BaLaInTe3 (space group Imm2, #44) by a calculation of effective masses (r2SCAN on HSE06's structure, without spin-orbit coupling) -> hole effective mass in the lightest direction 0.16 m_e, largest principal effective mass of holes 1.51 m_e, density of states effective mass of holes mdh 0.88 m_e, minimum direct VB1–VB2 splitting near the VBM 1.30 eV, smallest energy separation to the next band among states near the valence band maximum 1.19 eV
Bi2S3 (space group P-3m1, #164) by r2SCAN+D4 -> mass density 6.40 g/cm^3, signed distance to the hull of all other phases (positive above) 33 meV atom⁻¹ [lab value: Bi2S3 (bismuthinite, Pnma): density = 6.8 g/cm³]
Na3PSe2S2 (space group Fmm2, #42) by r2SCAN+rVV10, for one domain at 0 K -> absolute c-axis piezoelectric strain coefficient d33 7.6 pC/N
Li6PdPt2 (space group P6/mmm, #191) by r2SCAN+rVV10, from the Fermi surface -> ⟨ħω_p⟩ 5.90 eV
antifluorite Na2S (space group Fm-3m) by PBEsol -> formation energy -1.1 eV/atom [lab value: formation enthalpy = -372 kJ/mol, or -1.29 eV/atom (cubic, 298 K)]
scheelite-type SrMoO4 by r²SCAN -> static dielectric constant κ 9 [lab value: static permittivity = 9.49 (ceramic, microwave frequency)]
LaAgO2 (space group P21/c, #14) by r²SCAN -> average volume per atom 17 Å3/atom
Ti2CBr2 (space group P-3m1) by isotropic Eliashberg theory in PBEsol -> isotropic Migdal–Eliashberg critical temperature 0.0 K
Th2BrF (space group R3m, #160) by the learned potential PET-MAD, at its own relaxed structure and not DFT's -> mean atomic volume of the MLFF-optimized structure 26.43 Å3/atom, MLFF-predicted E_form after MLFF relaxation -1.797 eV/atom, energy relative to competing phases from a machine-learning potential at its own optimized geometries 251 meV atom⁻¹
Au3TaTe4 (space group P-43m, #215) by PBEsol -> average volume per atom 30 Å3/atom
Ga(NH3)I3 (space group R3) by r2SCAN+D4 -> magnetization M 0.0 Bohr magnetons per atom
Mn2Pd4InSn (space group R-3m, #166) by r²SCAN -> average volume per atom 16 Å3/atom
GaSn2Br5 (space group P21/c, #14) by HSE06 -> calculated lowest direct bandgap 3.05 eV
PdSn4 (space group Ccce) by r²SCAN -> magnetization M 0.0 Bohr magnetons per atom
CaSb2S4 (space group R-3m, #166) by r2SCAN+rVV10 -> calculated lowest direct bandgap 1.16 eV
zincblende BP by r2SCAN, of the electrons alone, at long wavelengths -> index of refraction 2.957, birefringence Δn 0.000 [lab value: refractive index = 3 (at 632.8 nm, 298 K, Brewster angle)]